Calculated properties

With harmonic transition-state theory on r2SCAN+rVV10//rev-vdW-DF2, we obtain for the reaction MoO2(acac)2* → MoO(acac)2* + O* on Mo(111) (acac: acetylacetonate) (remark: the same calculation in rev-vdW-DF2 missed its lab check on barriers; only an estimate, as no saddle converged) a log10 of the forward rate constant in s⁻¹ (200 °C) of 7.4, a log10 of the forward rate constant in s⁻¹ (300 °C) of 8.4, a log10 of the forward rate constant in s⁻¹ (400 °C) of 9.2, a log10 of the backward rate constant in s⁻¹ (300 °C, per site at unit coverages) of 0.5 and a log10 of the reaction probability per collision from the gas (300 °C) of 0.0. Calculations on Ti(C2H4NO2)(OH)(H2O)3²⁺ (aq) (distorted octahedral, singlet, ligand bound by 1 O on N and 1 carbonyl O, protonated at amide N; ligand, in any protonation state: acetohydroxamate) with B3LYP-D4/C-PCM with no outer waters yield a highest harmonic wavenumber of 3794 cm-1. Calculations on a N_O center in rhombohedral LaAlO3 (R-3c) (net spin 0 μB at charge +3 and 1 μB at charge +2, in a metastable form at charge +2) with hybrid DFT (HSE06) (remark: it has rearranged away from the named sites; one charge is never the lowest (negative U); from an extrapolated curve; such barriers missed their lab check, and real ones can be far lower) yield a classical capture barrier from the configuration-coordinate curves (electron capture at charge +3) of 0.01 eV, a Marcus capture barrier (electron capture at charge +3) of 0.01 eV and a Marcus capture barrier (hole capture at charge +2) of 1.83 eV. With DD-PBE0, we obtain for Cl on O's site in amorphous Ga2O3 (at an O site originally bonded to Ga at 1.79 Å, Ga at 1.86 Å, Ga at 1.98 Å) (remark: a learned potential made the glass; not checked against measurements; one site in one model) a reaction energy of filling the O vacancy (negative if favourable) (from ½Cl2, charge 0 when empty and +1 when filled, Fermi level at the conduction band minimum) of 0.27 eV. With r2SCAN+rVV10, we obtain for the band of the N-H stretch of NH bonded to two Hf and Mo (one mode per cell) at the reacting site after the step N-H* + MoO2Cl2 → N-MoO2Cl* + HCl on aminated monoclinic HfO2(001), with 3.8 bridging NH2 and 3.8 bridging OH per nm² (1.1 nm² cell) (remark: such values missed their lab check in r2SCAN+rVV10; the product may have lower forms) a harmonic wavenumber of 3478 cm-1, an anharmonic wavenumber (Morse estimate) of 3319 cm-1 and a harmonic wavenumber with D in place of H of 2542 cm-1. With ωB97M-V/SMD//B3LYP-D4, we obtain for the first transition state in the aqueous cleavage of the Si-O bond of Si(CH3)F2-OSiH3 (a cluster model of a low-k organosilicate) by OH⁻ (3 further explicit waters, etchant at 1 mol/L, associative path; at this point: Si-O forms and H transfer) a Si-O Wiberg bond order (bond to the leaving group) of 0.77, an intrinsic atomic orbital charge on the central Si of 1.96 e, an intrinsic atomic orbital charge on the leaving O of -1.01 e and a Si-O Wiberg bond order (forming bond) of 0.04. With r2SCAN+rVV10, we obtain for a gain peak (mostly the O-H stretch of hydrogen-bonded OH bonded to Hf) in the infrared difference spectrum (after less before, reacting groups only, field normal to the surface, 20 cm-1 line width) of the step O-H* + O-Hf(OH)3* → (O)2Hf(OH)2* + H2O (earlier: HfCl4 binds at O-H and loses Cl as HCl, then H2O replaces the grafted group's Cl with OH, releasing HCl (three times)) on surface-hydroxylated α-Al2O3(0001) with bridge-bonded OH at an areal density of 15.3 nm⁻² (1.4 nm² cell) (remark: not checked against measurements; the product may have lower forms) an infrared intensity gained (per cell, as that of one line of the same height) of 17 km/mol. With ωB97M-V/C-PCM//B3LYP-D4, we obtain for the aqueous reaction CH3C(O)OOH + H12Si6 (SMILES [SiH2]1[SiH2][SiH2][SiH2][SiH2][SiH2]1) → CH3COOH + H12OSi6 (SMILES O1[SiH2][SiH2][SiH2][SiH2][SiH2][SiH2]1) (undissociated molecules at 1 mol/L in pure water, no explicit solvent) (remark: checked against only a few measurements) a Gibbs energy of reaction at 25 °C of -480.5 kJ/mol. With DFT (r2SCAN), we obtain for an In atom (neighbours O at 2.08, 2.10, 2.15, 2.23, 2.25 and 2.43 Å; nearest metal Zn at 2.83 Å; 2.58 Å from the defect) at interstitial H (charge +1; as a hydroxyl; nearest metals In at 2.6 Å, Ga at 2.6 Å, In at 2.7 Å, In at 3.1 Å and In at 3.2 Å) in amorphous mixed oxide of indium, gallium and zinc in the atomic proportions 2:1:3 (remark: such values missed their lab check, which had only other elements; a learned potential made the glass; includes a lasting rearrangement of the glass) a quadrupole coupling C_Q of ¹¹⁵In of 253 MHz and a field-gradient asymmetry η of 0.59. Calculations on a Rh_Zn center in ZnO (neutral, 3 unpaired electrons, 1e20 defects/cm³) with r2SCAN + T-matrix and Boltzmann transport (remark: this method missed its lab check; leaves out scattering by the defect's spin or reorientation) yield a lattice thermal conductivity at 300 K (perpendicular to c) of 29.7 W/(m K) and a lattice thermal conductivity at 300 K (along c) of 34.0 W/(m K). Calculations on the band of the bend of OH bonded to Ga (5 modes per cell) at the reacting site before the step O-H* + MoO2Cl2 → O-MoO2Cl* + HCl on GaAs(110) with OH and H coadsorbed one per site on all first-layer Ga and As atoms respectively (1.4 nm² cell) with DFT (PBEsol) (remark: not checked against measurements) yield an infrared intensity (per cell, field normal to the surface) of 92 km/mol. With optB88-vdW//rev-vdW-DF2, we obtain for the reaction Hf(NH2)I3* → HfI3* + NH2* on Hf/N-terminated HfN(100) (remark: the same calculation in rev-vdW-DF2 missed its lab check) an activation barrier from the adsorbed reactant of 1.40 eV. Calculations on the reaction P=O + H2 → P(H)-OH of one molecule with one P=O bond in borophosphosilicate glass (Si28B6P4O75, B:P:Si = 3:2:14) (at one 1.45 Å bond picked as typical, with the attacked P bonded to O at 1.45, O at 1.56, O at 1.56 and O at 1.58 Å, and the double bond's O to 1 P, with the molecule beside it, before it reacts) with r2SCAN+rVV10 (remark: the glass is a bond-switching model) yield a Bader charge of the attacked P of 3.78 e, a Bader charge of the double bond's O of -1.46 e, a Bader charge of the molecule's attacking H of -0.02 e and a Bader charge of the transferred H of 0.01 e. Calculations on the SiF(OCH3)3···HF precursor complex on the gas-phase protolysis pathway to SiF2(OCH3)2 + CH3OH (singlet) with r2SCAN-D4//ωB97X-D3(BJ) (remark: not checked against measurements) yield an enthalpy at 298 K relative to the separated reactants of -36.1 kJ/mol. Calculations on the reaction cyclo[C(CH3)(SiCl)CHCHCHCH]* → cyclo[C(CH3)(Si)CHCHCHCH]* + Cl* on Si-terminated ZrSi2(021) (axes c < a < b) with rev-vdW-DF2 (remark: not checked against measurements) yield a reaction energy (each species adsorbed separately) of -0.90 eV. Calculations on the reaction Si-H + H2S → Si-SH + H2 of one molecule with one Si-H bond in hydrogenated amorphous SiC with 42 atomic percent hydrogen (simulated as Si40C44H60) (at the bond with the lowest transition state found) with PBE0-D3(BJ) on r2SCAN+rVV10 geometries (remark: barely checked against measurements; the glass is a bond-switching model; probably about 0.2 eV too low, to judge by coupled cluster on molecules) yield an activation barrier (from the molecule's lowest state beside the bond) of 1.54 eV. With RPBE//r2SCAN+rVV10, we obtain for the etch step (*Si)SiF3 + Br(g) → *Si• + SiBrF3(g) (Br• breaking the last Si-Si back bond; once the site has reacted with 2 F2) on Si(110) capped by a monolayer of F, one on each topmost Si (1.25 nm² cell) (remark: not checked against measurements) a desorption energy of the gaseous product of -0.55 eV. Calculations on Zn2SnO4 (P4122) with 12.5% Sb substitution for Zn (3.1×10²¹ cm⁻³) (periodic array of neutral dopants, site beside 4 O, at the undoped r2SCAN lattice, site symmetry 2, no spin-orbit coupling) with TASK on r2SCAN geometries (remark: not checked against measurements) yield a Fermi level above the conduction band edge (undoped host with as many electrons in rigid bands) of 1.801 eV and a density of states at the Fermi level (undoped host with as many electrons in rigid bands) of 3.8e+21 per eV per cm³. With rev-vdW-DF2, we obtain for substitutional Hf on the Ta site 0.6 Å below the N-terminated ε-TaN(10-11) surface a height of Hf above the clean surface's top atoms of -0.44 Å, a displacement of Hf from the lattice site of 0.13 Å, a distance from Hf to the nearest N of 2.05 Å, a distance from Hf to the nearest Ta of 2.92 Å, a Bader charge of Hf of 1.72 e and a largest displacement of a host atom of 0.06 Å. With rev-vdW-DF2, we obtain for the reaction Ni(dmap)2(g) + 2/3 Si3H8(g) → NiSi2(s) + Hdmap(g) + CH3N(CH3)CH2C(CH3)O(g) + 8/3 H2(g) (Hdmap: 1-dimethylamino-2-propanol, dmap: 1-dimethylamino-2-propoxide) (remark: this method missed its lab check, putting depositions too far uphill) an electronic reaction energy of -1.43 eV, a reaction free energy with each gas at 1 bar (200 °C) of -3.66 eV, a reaction free energy with each gas at 1 bar (300 °C) of -4.08 eV and a reaction free energy with each gas at 1 bar (400 °C) of -4.51 eV. Calculations on an ordered monolayer of the phosphonic acid C2H7O3P (R-PO(OH)2 → RPO3H* + ½ H2, R = ethyl) on clean NiAl(110) (4.33 molecules per nm², 1 per cell) with rev-vdW-DF2 (remark: not checked against measurements) yield a reaction energy per molecule (from the uncoated surface and the gas, negative if favourable) of -2.43 eV, a reaction energy per area (from the uncoated surface and the gas, negative if favourable) of -10.5 eV/nm² and a work function of the uncoated surface of 4.96 eV. Calculations on Mo(110)/bcc-Ta(110) (coincidence interface, interfacial solute: Au) (one solute atom per 0.63 nm², matched at 9:8 surface cells, rotated by 19.5°, Ta strained by 1.1% and 1.1%) with DFT (r2SCAN) (remark: not checked against measurements; an idealized interface, with no sites tried inside the Ta; an atom of the conductor has entered the other material) yield a free-surface segregation energy from a substitutional site in bulk Mo (negative if bound) (solute on the Ta fracture surface) of -3.47 eV. With HSE06//r2SCAN+rVV10, we obtain for the reaction HF(g) → HF(surface, split or whole) on otherwise bare anatase TiO2(001) slab carrying 3.1 adsorbed HF per nm² (1.28 nm² cell) (remark: not checked against measurements; a rebuilt layer, which a real surface needn't reach; the starting surface has a lower form) a mean reaction energy (from zero up to this coverage) of -2.12 eV and a mean reaction energy (from 1.6 per nm² up to this coverage) of -1.65 eV. Calculations on one triplet O2 molecule in glassy GeSe2 (at one cell's bottleneck, centred 2.06 Å from the nearest atom of the undisturbed glass, closest contact O to Se 2.94 Å) with r2SCAN+rVV10 (remark: not checked against measurements; a learned potential made the glass; the search can miss sites where the gas takes an electron or reacts) yield a barrier to permeation (highest point of the easiest path through the glass, relative to the free gas) of 0.43 eV, a barrier to diffusion (highest point of the easiest path through the glass, relative to the lowest site) of 0.67 eV and a zero-point correction to the barrier to permeation of 0.03 eV.